DFT results

Compound, Symmetry, Case, Theory, Remark, Result
α-cristobalite SiO₂(101) surface with 4.9 single silanol groups per nm², -, "C atom (in C10H24MoN3; bonded to N and 3 C; one of 2 alike) of the adsorbed product of the step O-H* + Mo(NtBu)2(NMe2)2 → O-Mo(NtBu)2(NMe2)* + HNMe2, surface coverage 0.61 nm⁻²", r²SCAN on r²SCAN+rVV10 geometries, the product may have lower forms, Bader effective charge of carbon in the ground state 0.43 e; Bader charge of C with the core hole (hole charge included) -0.67 e; change in adsorbate Bader electron population from the ground state to the core-hole state (overestimates electron transfer) 0.10; initial-state ΔBE(C 1s) range across like atoms (max − min) 0.16 eV
"F/Si(100)-(2×1) (1 ML, one F per dimer atom)", -, "C atom (in C2H4O2; bonded to 2 O and C, and to Si of the surface) of reacted acetic acid (inserted into a surface Si-Si bond), surface coverage 0.85 nm⁻²", r²SCAN on r²SCAN+rVV10 geometries, other products may be lower, Bader effective charge of carbon in the ground state 0.41 e; Bader charge of C with the core hole (hole charge included) -0.28 e; change in adsorbate Bader electron population from the ground state to the core-hole state (overestimates electron transfer) 0.36
bare (0001)-oriented ruthenium surface, -, "C atom (in C8H10O2Ru; bonded to 2 H, C and Ru; one of 2 alike) of the adsorbed product of the step Ru(dmbd)(CO)3 → Ru(dmbd)(CO)2* + CO* (dmbd = 2,3-dimethylbutadiene), surface coverage 0.99 nm⁻²", r²SCAN on r²SCAN+rVV10 geometries, "the product may have lower forms; a charge-transfer final state, so the main line may lie higher", Bader charge of C with the core hole (hole charge included) -1.18 e; change in adsorbate Bader electron population from the ground state to the core-hole state (overestimates electron transfer) 0.86
(001)-oriented monoclinic HfO₂ after surface hydroxylation (7.6 × 10¹⁴ OH/cm² in bridging sites), -, "C atom (in C6H18HfN3; bonded to 3 H and N; one of 6 alike) of the adsorbed product of the step O-H* + Hf(NMe2)4 → O-Hf(NMe2)3* + HNMe2, surface coverage 0.95 nm⁻²", r²SCAN on r²SCAN+rVV10 geometries, the product may have lower forms, Bader effective charge of carbon in the ground state 0.39 e; Bader charge of C with the core hole (hole charge included) -0.75 e; change in adsorbate Bader electron population from the ground state to the core-hole state (overestimates electron transfer) 0.15; initial-state ΔBE(C 1s) range across like atoms (max − min) 0.46 eV
amorphous Al2O3 with 7.2 OH per nm², -, "C atom (bonded to 3 H and C) of intact adsorbed Si(nPr)Cl3, coverage 0.90 per nm²", r²SCAN on r²SCAN+rVV10 geometries, "one small patch, and a learned potential made the glass; the surface is metastable, as it has a lower form; at best metastable, as a reacted form is lower; a bond of the surface opens", Bader effective charge of carbon in the ground state -0.01 e; Bader charge of C with the core hole (hole charge included) -1.11 e; change in adsorbate Bader electron population from the ground state to the core-hole state (overestimates electron transfer) 0.06
bare amorphous InGaZnO4, -, "C atom (bonded to 3 C and Pt) of intact adsorbed Pt(MeCp)Me3, coverage 0.86 per nm²", r²SCAN on r²SCAN+rVV10 geometries, "one small patch, and a learned potential made the glass", Bader effective charge of carbon in the ground state -0.14 e; Bader charge of C with the core hole (hole charge included) -1.21 e; change in adsorbate Bader electron population from the ground state to the core-hole state (overestimates electron transfer) 0.13
TiN(100) (clean surface), -, "C atom (in C8H10O2Ru; bonded to 3 H and C; 3.3 Å above the adsorbate-free surface's top heavy atom) of the adsorbed product of the step Ru(dmbd)(CO)3 → Ru(dmbd)(CO)2* + CO* (dmbd = 2,3-dimethylbutadiene), surface coverage 0.86 nm⁻²", r²SCAN on r²SCAN+rVV10 geometries, the product may have lower forms, Bader effective charge of carbon in the ground state 0.03 e; Bader charge of C with the core hole (hole charge included) -1.13 e; change in adsorbate Bader electron population from the ground state to the core-hole state (overestimates electron transfer) 0.59
Mo(110) with one threefold-site O atom per two top-layer Mo atoms (2×1 periodicity), -, "C atom (bonded to O and Ru, and to 2 Mo of the surface) of intact adsorbed tricarbonyl(1,3-cyclohexadiene)ruthenium, surface coverage 0.89 nm⁻²", r²SCAN on r²SCAN+rVV10 geometries, "at best metastable, as a reacted form is lower", Bader effective charge of carbon in the ground state 0.40 e; Bader charge of C with the core hole (hole charge included) -0.28 e; change in adsorbate Bader electron population from the ground state to the core-hole state (overestimates electron transfer) 1.04
"amorphous Si₃N₄ with NH₂ and NH surface densities of 4.3 and 4.3 nm⁻², respectively", -, "C atom (in C6O6W; bonded to O and W; 4.3 Å above the adsorbate-free surface's top heavy atom) of reacted W(CO)6 (inserted into a surface Si-N bond), surface coverage 0.86 nm⁻²", r²SCAN on r²SCAN+rVV10 geometries, "one small patch, and a learned potential made the glass; the surface is metastable, as it has a lower form; other products may be lower", Bader effective charge of carbon in the ground state 0.80 e; Bader charge of C with the core hole (hole charge included) 0.24 e; change in adsorbate Bader electron population from the ground state to the core-hole state (overestimates electron transfer) 0.17
bare (111)-oriented iridium surface, -, "C atom (in C4O4W; bonded to O and W; one of 3 alike) of reacted W(CO)6 (split into C4O4W (on Ir) and 2 × CO (on Ir)), surface coverage 0.98 nm⁻²", r²SCAN on r²SCAN+rVV10 geometries, other products may be lower, Bader effective charge of carbon in the ground state 0.83 e; Bader charge of C with the core hole (hole charge included) 0.16 e; change in adsorbate Bader electron population from the ground state to the core-hole state (overestimates electron transfer) 0.94; initial-state ΔBE(C 1s) range across like atoms (max − min) 0.17 eV
bare (110)-oriented tungsten surface, -, "C atom (in C4F3; bonded to 2 C, and to 3 W of the surface) of reacted hexafluorobutadiene (split into 3 × F (on W) and C4F3 (on W)), surface coverage 0.88 nm⁻²", r²SCAN on r²SCAN+rVV10 geometries, other products may be lower, Bader effective charge of carbon in the ground state -0.67 e; Bader charge of C with the core hole (hole charge included) -1.37 e; change in adsorbate Bader electron population from the ground state to the core-hole state (overestimates electron transfer) 0.94
4H-SiC, P63mc, "P on C's site next to interstitial C, 4H polytype, charge -1, on the C site with 4 Si at 1.88 to 1.90 Å", r2SCAN, -, q_Bader(C) averaged over 2 atoms 4.1 Å from the defect center -2.75 e; Bader charge of one Si atom 4.3 Å from the defect center 2.71 e